Calculated properties

According to r²SCAN + a Boltzmann size-effect model, LiIr in P-6m2 ((0001) top surface, current in that plane and perpendicular to [11-20], single crystal with fully diffuse surfaces) (remark: not checked against measurements; its bulk resistivity comes from a calculation that missed its lab check) has a film resistivity ρ at t = 5 nm, T = 295 K of 6.89 μΩ cm, a film resistivity ρ at t = 10 nm, T = 295 K of 6.64 μΩ cm and a film resistivity ρ at t = 20 nm, T = 295 K of 6.51 μΩ cm. According to r²SCAN+rVV10 with HSE06 band edges + a hydrogenic model with r²SCAN's band mass, a substitutional Ta impurity at the Mo site (TaMo) in 2H-MoS2 in No. 194 (remark: spin-orbit coupling matters here, and is left out; less sure for a partly filled d or f shell; this method missed its lab check) has a trap level Et − Ev (0/−1) of 0.09 eV and a trap depth Ec − Et (0/−1) of 1.39 eV. At the B2GP-PLYP-D3(BJ)//ωB97X-D3(BJ) level, gaseous Ta(NH2)2⁺ (triplet, cation of: diamidotantalum) (remark: the singlet is spin-contaminated, so the true gap may differ much; a ground state's spin is unsure) shows a ΔE_elec(singlet − triplet) of 0.07 eV. According to scalar-relativistic MP2, a free pair of neutral neon and copper atoms (pair energy minus the sum of the isolated-atom energies, lowest state found) (remark: not checked against measurements) has a potential energy of interaction with the atoms 1 Å apart of 44.24 eV, a potential energy of interaction with the atoms 1.1 Å apart of 26.88 eV, a potential energy of interaction with the atoms 1.2 Å apart of 16.71 eV, a potential energy of interaction with the atoms 1.3 Å apart of 10.91 eV, a potential energy of interaction with the atoms 1.5 Å apart of 3.668 eV and a potential energy of interaction with the atoms 1.6 Å apart of 2.442 eV. According to ωB97M-V//ωB97X-D3(BJ), Al atom loss on electron ionization of gas-phase Al(OSiH3) (giving rearranged SiH3O⁺ + 2e⁻) (remark: not checked against measurements) has a minimum energy thermochemically required for the reaction at 0 K of 12.10 eV. At the r²SCAN+rVV10 level, Sb on As's site in zinc-blende InAs in F-43m shows a net atomic charge of Sb from Bader analysis, defect charge state 0 of -0.57 e. At the transition-state theory on RPBE//r²SCAN+rVV10 level, the etch step (*Si)2(*SiH)SiCl + HCl(g) → (*Si)(*SiH)SiCl2 + *SiH (HCl breaking the Si-Si back bond) on silicon (100)-(2×1) with a single hydrogen on each dimer atom (periodic surface cell, 1.18 nm² in area) (remark: r2SCAN+rVV10 missed its lab check on barriers; other bonds change too) shows a log10 of the rate in s⁻¹ at which a free site reacts over the barrier with the gas at 1 Torr, 25 °C of -27.2, a log10 of the rate in s⁻¹ at which a free site reacts over the barrier with the gas at 1 Torr, 250 °C of -14.3 and a log10 of the rate in s⁻¹ at which a free site reacts over the barrier with the gas at 1 Torr, 600 °C of -7.3. At the LAK with a full core hole on r²SCAN geometries level, an O atom (neighbours Zn at 1.94 Å (which has 5 O), In at 2.12 Å (5 O), In at 2.31 Å (6 O), In at 2.33 Å (6 O)) in amorphous oxide with a metal composition of In:Ga:Zn = 3:1:2 (defect-free quenched configuration #1, spectral broadening 1 eV, measured ZnO peak used as the energy calibration standard) (remark: not checked against measurements; a learned potential made the glass) shows an oxygen K-edge photoabsorption cross section at peak 1 of 2 of 1.06 Mb and an O K-edge absorption cross section at the 2nd of 2 peaks of 0.77 Mb. At the HISS level, a substitutional chlorine impurity (Cl_O) in an amorphous oxide of In and Ga in the atomic ratio 1:1 (3-fold O site, pre-defect distances 1.84/1.84 Å to Ga and 2.18 Å to In) (remark: a learned potential made the glass; not checked against measurements; one site in one model) shows an energy of reaction of ½Cl2 with the oxygen vacancy of charge 0 to give a filled site of charge +1 (Fermi level at the bottom of the conduction band, negative if energetically favourable) of -1.87 eV and an energy of reaction of ½Cl2 with the oxygen vacancy of charge +2 to give a filled site of charge +1 (Fermi level at the bottom of the conduction band, negative if energetically favourable) of -1.94 eV. According to DD-RSH-CAM, a substitutional Zn impurity at the Ga site (ZnGa) in beta-Ga2O3 (4i Wyckoff site, 4 O neighbours, mean distance 1.85 Å) has a d_min(Zn–O), q = +1 of 1.85 Å, a distance of the Zn atom from the lattice site, charge +1 of 0.24 Å, a d_min(Zn–O), q = 0 of 1.89 Å, a distance of the Zn atom from the lattice site, charge 0 of 0.16 Å, a d_min(Zn–O), q = -1 of 1.92 Å and a distance of the Zn atom from the lattice site, charge -1 of 0.01 Å. According to HSE06 ΔSCF, a C atom (bonded to 4 Si at 1.87 to 1.91 Å; 4.9 Å from the defect's centre; 3.8 Å into the 4H-SiC from the interface at the Si face (0001) of 4H-SiC) at interstitial H (charge -1; 7.1 Å into the 4H-SiC from the interface at the C face (000-1) of 4H-SiC) in a stack of SiO2 (nitrided) on SiC (4H polytype, polar planes) (remark: atoms' shifts narrowly missed their lab check; one small model of the interface) has a C 1s CLS vs. the mean BE inside defect-free 4H-SiC of -0.29 eV. According to RPBE, Co substituting for Si at the Σ3 (112)[1-10] symmetric tilt grain boundary in fluorite CoSi2 (one antisite atom per 1.04 nm²) (remark: not checked against measurements; the fracture surfaces are metastable) has a Rice-Wang strengthening energy per antisite atom (positive = strengthening, negative = embrittling), antisite atom at its most stable site on either fracture surface of -0.87 eV. According to ωB97M-V//ωB97X-D3(BJ), the gas-phase dissociative ionization e⁻ + PdCp(NH2) → PdCp⁺ + NH2 + 2 e⁻ (remark: not checked against measurements) has a minimum energy thermochemically required for the reaction at 0 K of 9.05 eV. According to PBEsol ΔSCF on r²SCAN+rVV10 geometries, a C atom (bonded to 2 H, C and Ge; one of 4 alike) of gaseous tetraethylgermane (GeEt4) (free molecule) has a binding energy Eb of the carbon 1s level with respect to the vacuum level on a scale anchored to one measured peak of 289.73 eV and a ΔBE(C 1s) vs. gas-phase CH4 (reference C bonded to 4 H) of -1.11 eV. According to harmonic transition-state theory on RPBE//rev-vdW-DF2, the reaction Hf(N(CH3)2)2(NH)* → Hf(HN(CH3)2)(N(CH3)2)N* on Hf/N-terminated HfN(100) (remark: the program warned about an electronic state) has a log10 of the rate constant of the forward reaction in s⁻¹ at 200 °C of 0.3, a log10 of the rate constant of the forward reaction in s⁻¹ at 300 °C of 2.7, a log10 of the rate constant of the forward reaction in s⁻¹ at 400 °C of 4.3 and a common logarithm of the rate constant of the back reaction in s⁻¹ at 300 °C of 8.0. At the RPBE on r²SCAN geometries level, (0001) intrinsic stacking fault of type I2 with an H interstitial in Ru in No. 194 (remark: not checked against measurements) shows a segregation energy at the lowest-energy site in the fault (negative = bound) of -0.166 eV.